DFT results

Crystal	Space group	Case	Functional	Theoretical band gap [eV]
orthorhombic GaSc2Y2N5	Immm	lattice parameters set to Y2Sc2InN5 values	HSE06	1.56